| crystal | symmetry | method | remark | energy of mixing ΔE_mix (reference states: Cu2Cd and Ag2Cd, both in space group P63/mmc) [meV/atom] |
|---|---|---|---|---|
| CuAgCd | Cmcm | PBE+D4 | doubtful: it includes the strain energy of another functional's geometry | 30.63 |